crystal  system  theory  remark  vertical level above valence band of amorphous In3GaZn2O8 (charge +1 to +2) [eV]  relaxation energy after the vertical transition (charge +1 to +2) [eV]  mass-weighted displacement ΔQ between the charge states (+2/+1) [amu^½ Å]
oxygen vacancy (V_O) close to the interface between amorphous Al2O3 and amorphous In3GaZn2O8  d = 1.2 Å from interface 1 into a-Al2O3, local coordination 3 × Al  HSE  one site in one model; one charge is only metastable; not converged with the cell's size; a lower structure may be missing; this method missed its lab check; includes rebonding  1.15  4.33  20.7